Calculations on Be2Cd3SSe4 [I-4m2] (+3% equibiaxial strain in (001)) with PET-OMat-S+D3(BJ) (machine-learned potential) yield an energy difference ΔE with respect to the unstrained lattice of 8.067 meV/atom and an average of the two in-plane principal stresses (tension taken as positive) of 1.886 GPa.
Calculations on Hf2SnS2Se4 [P3m1] (external pressure of 1 GPa) with HSE06+D3 yield a volumetric change of -4.107 %.
With DFT-LDA, we obtain for intermetallic Co4NiCu [P-6] a magnetic moment per atom of 1.14 μB/atom.
With HSEsol, we obtain for cesium rubidium technetium oxide (CsRb2TcO4) [I-4] an average volume per atom of 21.8 A^3/atom.
Calculations on cesium indium fluoride (Cs2InF5) [P4/mmm] with HSE06 hybrid DFT yield a ΔE_f of -2.82 eV/atom.
Calculations on Cd8SeTe7 [Pmm2] (with the lattice vectors of Hg8SeTe7) with MACE-MPA-0 (machine-learned potential) yield a compression modulus of 32 GPa.
With DFT (PBEsol), we obtain for LaMnNP [P4/nmm] (-1.5% equibiaxial strain in (001)) an average volume per atom of 14.2 A^3/atom.
Calculations on intermetallic Ta2W9Mo [P-3m1] (+1.6% equibiaxial strain in (11-20)) with r2SCAN meta-GGA yield an average volume per atom of 16.5 A^3/atom.
With HSEsol+SOC, we obtain for ZrTlAl2 [P4/mmm] a calculated band gap of 0.00 eV.
Calculations on TaAl6 [C2/m] with BEEF-vdW yield a near-Fermi-level density of states (DOS, window half-width ≈ 0.2 eV) of 0.476 states/eV per atom.
Calculations on zirconium chromium germanide (ZrCr6Ge6) [P6/mmm] (-1.5% uniaxial strain parallel to [0001]) with DFT (PBEsol) yield a near-Fermi-level density of states (DOS, window half-width ≈ 0.4 eV) of 0.853 states/eV per atom, an energy difference ΔE with respect to the unstrained lattice of 3.787 meV/atom and an applied uniaxial stress (σ > 0 for tension) of -5.864 GPa.
Calculations on intermetallic LaTa2Fe3 [P4/mmm] (non-spin-polarized) with r2SCAN meta-GGA (remark: doubtful: it includes the strain energy of another functional's geometry) yield an energy difference E − E(FM start) of 40.99 meV per Fe atom.